r2SCAN+D4 run on Ge₂SiAs (space group R3̄m, rhombohedral) finished: exfoliation energy per unit area = 16.7 meV Å⁻²
r2SCAN, from the optical spectrum run on CaTi₃N₄ (space group P6₃/mmc, hexagonal) finished: intraband plasma energy ħω_p = 3.70 eV
PBEsol run on PbLa₄Ti₄O₁₅ (space group P3̄c1, trigonal) finished: shear modulus μ = 78 GPa, tensile modulus = 204 GPa
r2SCAN run on Li₂CN₂ (space group I4/mmm, tetragonal), (101) slab finished: ionization energy = 4.7 eV
r2SCAN+rVV10 run on Sc₁₀O₆Se₉ (space group C2/m, monoclinic), (131̄) slab finished: γ_surf = 0.9 J/m^2
an independent-particle absorption spectrum (r2SCAN, shifted to HSE06's gap) run on CuSbTeS (space group P3m1) finished: calculated absorption onset relative to the band gap = 0.14 eV, refractive-index anisotropy at 589 nm = 0.007, RI at 589 nm = 4.84
Boltzmann equation in r2SCAN run on BaW₆O₁₂ (space group R3̄, rhombohedral), temperature: 300 finished: isotropic average of the lattice thermal conductivity at 300 K at the r2SCAN level = 4 W/m·K, lowest directional κL at 300 K (r2SCAN, phonon BTE) = 3.54 W/m·K, highest-to-lowest directional ratio of lattice thermal conductivity κl at 300 K obtained by solving the BTE with r2SCAN force constants = 1.42, ⟨Γ/ω⟩ (phonon BTE, r2SCAN, 300 K) = 1.30 %, r2SCAN BTE coherent share of κ_lat at 300 K = 4.50 %
r2SCAN run on BaHo₂PdO₅ (space group P4/mbm, tetragonal) finished: ΔEf = -3.0 eV/atom
HSE06 run on TlGaAl2S5 (space group Pna21) finished: calculated bandgap = 3.7 eV
HSE06 run on LiMg₂Be₈AlN₈ (space group C2/m, monoclinic) finished: ΔEf = -1.1 eV/atom
r2SCAN+U with independent particles and r2SCAN+U's gap run on Ta₂V₄O₉ (space group P1̄, triclinic) finished: polarization anisotropy of the absorption onset = 0.30 eV, electronic contribution to the relative permittivity at the independent-particle level = 7.08, linear absorption coefficient at a wavelength of 589 nm = 22.93 per μm, maximum theoretical power conversion efficiency (PCE) of a solar absorber layer 50 nm thick = 17.4 %
r2SCAN run on Na₃PO₄ (space group I4̄2m, tetragonal) finished: calculated bandgap = 4.5 eV
r2SCAN+rVV10 run on Ca₃AlGeTe₂ (space group R3m, rhombohedral) finished: ΔEf = -1.3 eV/atom
r2SCAN run on CsHo2Te3 (space group P-6m2) finished: shear modulus μ = 20 GPa, tensile modulus = 51 GPa
HSE06, on the structure from r2SCANh run on AlRe₃O₁₂ (space group R3c, rhombohedral) finished: high-frequency dielectric constant (HSE06) = 2.60
r2SCAN run on ordered Mg₀.₂₅Cd₀.₅Zn₀.₂₅Sb (space group P2₁, monoclinic), (010) slab finished: γ_surf = 0.4 J/m^2
G0W0 from r2SCAN run on ZrCd₂ (space group I4/mmm, tetragonal), start: r²SCAN finished: G0W0 electron lifetime at 2 eV = 6.1 fs, mean free path for inelastic scattering of 2 eV electrons at the G0W0 level = 3.4 nm, G0W0 quasiparticle lifetime of holes 2 eV below the Fermi level = 3.7 fs, inelastic scattering length of holes at 2 eV in the G0W0 approximation = 2.9 nm, mean free path for inelastic scattering of 5 eV electrons at the G0W0 level = 1.4 nm
r2SCANh, of the electrons alone, at long wavelengths run on chalcopyrite BeSiAs₂ (space group I4̄2d, tetragonal) finished: real part of the refractive index = 3.025, double refraction = 0.016
r2SCAN run on CoN (space group F-43m) finished: ρ = 6.30 g/cm^3, signed distance to the hull of all other phases (positive above) = 119 meV/atom, E_coh = 4.65 eV/atom, electronic density of states at the Fermi level N(EF) = 0.47 per eV per atom
HSE06, on the structure from r2SCAN+U run on MnTiO4 (space group Cmmm) finished: high-frequency dielectric constant (HSE06) = 7.18
rev-vdW-DF2 run on ZrCuBi (space group P4/nmm, tetragonal) finished: volume = 22 Å³/atom
r2SCAN, for the best-conducting or the mean polarisation run on Ca₃YO₄ (space group C2/m, monoclinic) finished: interband onset energy (interband ε₂ = 1, best-conducting or average polarisation) = 5.63 eV, energy of the first plasmon for the polarisation of highest conductivity or averaged over polarisations = 2.28 eV
r2SCAN run on YHfZrPt₂AuSb₄ (space group I2₁2₁2₁, orthorhombic) finished: bulk elastic modulus = 116 GPa
r2SCAN run on NaSi₂ (space group P3̄m1, trigonal) finished: shear modulus μ = 25 GPa, tensile modulus = 63 GPa